When MoO2Cl2 adsorbed on a full inhibitor layer of acetylacetone (enol) (bound by Hacac + OH* → C5H7O2* + H2O; 3.3 per nm²), less one molecule per cell, on a-HfO2 slab with 6.7 surface OH per nm² (1.19 nm² surface unit cell) is calculated with transition-state theory on optB88-vdW//r2SCAN+rVV10 (remark: not checked against measurements; one patch of a glass that a learned potential made; with estimated vibrations), the Arrhenius activation energy for molecular desorption (400 °C) is 1.20 eV, the log10 of the rate constant for non-dissociative desorption in s⁻¹ at 250 °C is 6.4, the log10 of the rate constant for non-dissociative desorption in s⁻¹ at 400 °C is 8.9 and the log10 of the rate constant for non-dissociative desorption in s⁻¹ at 550 °C is 10.6.
When the reaction O-[C10H23Si]* + Ru(EtCp)2 → O-Ru(EtCp)* + [C10H23Si]EtCp (Ru(EtCp)2 = bis(ethylcyclopentadienyl)ruthenium) at a full inhibitor layer of (dimethylamino)dimethyl(octyl)silane (bound by SiMe2(nOct)(NMe2) + H* → SiC10H23* + C2H7N; 0.7 per nm²) on model SiOCH: methylated a-SiO2, 2.8 Si-CH3 nm⁻², 1.4 OH nm⁻² (surface cell area 1.45 nm², p = 10 Pa) is calculated with transition-state theory on ωB97M-V//r2SCAN+rVV10 (remark: not checked against measurements; a higher saddle may lie on the way; from a constrained structure, not a true saddle; one patch of a glass that a learned potential made; the slab may have a lower form; with estimated vibrations), the log10 of the net turnover frequency in s⁻¹ at 150 °C, neglecting competing reactions is -42.6, the log10 of the net turnover frequency in s⁻¹ at 250 °C, neglecting competing reactions is -33.5 and the log10 of the net turnover frequency in s⁻¹ at 350 °C, neglecting competing reactions is -27.5.